DFT results

[r2SCAN meta-GGA] NiFeTe3 (space group P-6c2, hexagonal): field gradient Vzz (Ni) = -1.33 ×10²¹ V/m², field gradient's asymmetry (Ni) = 0.10, quadrupole coupling size (Ni) = 5.22 MHz, highest NQR line (Ni) = 2.61 MHz, field gradient Vzz (Fe) = 2.43 ×10²¹ V/m², field gradient's asymmetry (Fe) = 0.87
[r²SCAN+rVV10] Na3Ba2USe6 (space group C2/m, monoclinic): field gradient Vzz (Ba) = 5.41 ×10²¹ V/m², field gradient's asymmetry (Ba) = 0.36, quadrupole coupling size (Ba) = 30.9 MHz, highest NQR line (Ba) = 15.8 MHz